Calculated properties

[r2SCAN on HSE06 geometries] Ge, interstitial oxygen next to substitutional sulfur (O_i–S_Ge), at the measured lattice, charge +1, spin 1/2, about C1 symmetry, nucleus: Ge with 4 Ge at 2.43 to 2.45 Å, 2.43 Å from the atom with the most spin (remark: rough, as it's sensitive to the k-mesh; the isotropic part lacks core polarization): isotropic ⁷³Ge hyperfine constant = -9.26 MHz, ⁷³Ge anisotropic hf coupling A_aniso (A∥ = A_iso + 2A_aniso) = -1.40 MHz
[PBEsol on HSE06 geometries] zinc-blende SiGe, manganese on the silicon site (Mn_Si), an ordered alloy, charge -2, spin 5/2, about Td symmetry, nucleus: Ge with 3 Si at 2.37 Å and 1 Mn at 2.46 Å, 2.46 Å from the atom with the most spin, mean of 4 alike (remark: the isotropic part lacks core polarization): isotropic ⁷³Ge hyperfine constant = 5.46 MHz, ⁷³Ge anisotropic hf coupling A_aniso (A∥ = A_iso + 2A_aniso) = -0.16 MHz
[DFT-HSE06] rutile GeO2 [P42/mnm], Al on Ge's site next to Si on Ge's site, charge 0, spin 1/2, about Cs symmetry, nucleus: Ge with 6 O at 1.83 to 2.02 Å, 2.02 Å from the atom with the most spin (remark: the isotropic part lacks core polarization): isotropic ⁷³Ge hyperfine constant = 5.98 MHz, ⁷³Ge anisotropic hf coupling A_aniso (A∥ = A_iso + 2A_aniso) = 0.27 MHz